{"formula": "amorphous In-Ga-Zn-O (In:Ga:Zn = 10:1:1)", "case": "O atom (bonded to 2 In and 1 Ga; 3.01 Å from the defect) at an O vacancy (charge +2; the missing O was bonded to 4 In; nearest metals In at 2.3 Å, In at 2.5 Å, In at 2.5 Å, In at 3.1 Å and In at 3.6 Å)", "xc": "HSE06 on r2SCAN geometries", "remark": "such values missed their lab check; a learned potential made the glass", "C_Q(¹⁷O) [MHz]": 4.47}
{"formula": "amorphous In-Ga-Zn-O (In:Ga:Zn = 2:3:1)", "case": "O atom (bonded to 3 In and 1 Ga at 1.90 to 2.41 Å), quenched structure 5, no defects", "xc": "LAK on r2SCAN geometries", "remark": "such values missed their lab check; a learned potential made the glass", "C_Q(¹⁷O) [MHz]": -2.76}